Simulation summary

compound  case  method  remark  average static electronic dipole polarizability [Å^3]
gaseous RuH2F2  name: difluorodihydridoruthenium  ωB97M-V without VV10//ωB97X-D3(BJ)  not checked against measurements  5.61
gaseous SeH(SiH3)  name: hydrido(silyl)selenium  ωB97M-V without VV10//ωB97X-D3(BJ)  not checked against measurements  8.64
gaseous InH2(NMe3)  name: dihydrido(trimethylamine)indium  ωB97M-V without VV10//ωB97X-D3(BJ)  not checked against measurements  14.9
gaseous Ir(PMe3)  name: (trimethylphosphine)iridium  ωB97M-V without VV10//ωB97X-D3(BJ)  not checked against measurements  17.6
gaseous SnH3Me  name: trihydrido(methyl)tin  ωB97M-V without VV10//ωB97X-D3(BJ)  not checked against measurements  8.34
gaseous InH(OEt)  name: ethoxohydridoindium  ωB97M-V without VV10//ωB97X-D3(BJ)  not checked against measurements  11.3
gaseous Ni(acac)  name: (acetylacetonato)nickel  ωB97M-V without VV10//ωB97X-D3(BJ)  not checked against measurements  14.4
gaseous InMe2(NHtBu)  name: (tert-butylamido)dimethylindium  ωB97M-V without VV10//ωB97X-D3(BJ)  not checked against measurements  18.4
gaseous Cd(OH)2  name: dihydroxocadmium  ωB97M-V without VV10//ωB97X-D3(BJ)  not checked against measurements  5.71
gaseous Fe(CO)  name: carbonyliron  ωB97M-V without VV10//ωB97X-D3(BJ)  not checked against measurements; a ground state's spin is unsure  11.9
gaseous SnCl3(OEt)  name: trichloro(ethoxo)tin  ωB97M-V without VV10//ωB97X-D3(BJ)  not checked against measurements  15.8
gaseous HfClBr  name: bromochlorohafnium  ωB97M-V without VV10//ωB97X-D3(BJ)  not checked against measurements; spin-contaminated  13.5
gaseous BH3(CO)  name: carbonyltrihydridoboron  ωB97M-V without VV10//ωB97X-D3(BJ)  not checked against measurements  5.00
gaseous RuMe2  name: dimethylruthenium  ωB97M-V without VV10//ωB97X-D3(BJ)  not checked against measurements  10.8
gaseous GaBr3(CO)  name: tribromo(carbonyl)gallium  ωB97M-V without VV10//ωB97X-D3(BJ)  not checked against measurements  15.8
gaseous Co(CO)2  name: dicarbonylcobalt  ωB97M-V without VV10//ωB97X-D3(BJ)  not checked against measurements  11.1
gaseous BMe(OtBu)  name: (tert-butoxo)(methyl)boron  ωB97M-V without VV10//ωB97X-D3(BJ)  not checked against measurements  13.1
gaseous GaMe2(OEt)  name: ethoxodimethylgallium  ωB97M-V without VV10//ωB97X-D3(BJ)  not checked against measurements  12.5
gaseous AlFBr  name: bromofluoroaluminium  ωB97M-V without VV10//ωB97X-D3(BJ)  not checked against measurements  8.03
gaseous SnBr4  name: tin tetrabromide  ωB97M-V without VV10//ωB97X-D3(BJ)  not checked against measurements  18.7
gaseous BeBr  name: beryllium monobromide  ωB97M-V without VV10//ωB97X-D3(BJ)  not checked against measurements  7.21
gaseous SiMe2F  name: fluorodimethylsilicon  ωB97M-V without VV10//ωB97X-D3(BJ)  not checked against measurements  8.47
gaseous NbO(OMe)2  name: dimethoxooxoniobium  ωB97M-V without VV10//ωB97X-D3(BJ)  not checked against measurements  12.4
gaseous Zr(MeCp)Me(OMe)  name: methoxo(methyl)(methylcyclopentadienyl)zirconium  ωB97M-V without VV10//ωB97X-D3(BJ)  not checked against measurements  21.4
gaseous SiH2(OMe)  name: dihydrido(methoxo)silicon  ωB97M-V without VV10//ωB97X-D3(BJ)  not checked against measurements  7.47
gaseous YCl2I  name: dichloroiodoyttrium  ωB97M-V without VV10//ωB97X-D3(BJ)  not checked against measurements  15.1
gaseous Al(O2CH)  name: (formato)aluminium  ωB97M-V without VV10//ωB97X-D3(BJ)  not checked against measurements  8.31
gaseous TeH(SH)  name: hydrido(sulfanyl)tellurium  ωB97M-V without VV10//ωB97X-D3(BJ)  not checked against measurements  9.49
gaseous ZrF4(PH3)  name: tetrafluoro(phosphine)zirconium  ωB97M-V without VV10//ωB97X-D3(BJ)  not checked against measurements  9.52
gaseous MnI3  name: manganese triiodide  ωB97M-V without VV10//ωB97X-D3(BJ)  not checked against measurements; spin-contaminated  22.0
gaseous HfCl3(NH3)  name: amminetrichlorohafnium  ωB97M-V without VV10//ωB97X-D3(BJ)  not checked against measurements  14.9
gaseous GaMe(NH3)  name: ammine(methyl)gallium  ωB97M-V without VV10//ωB97X-D3(BJ)  not checked against measurements  11.0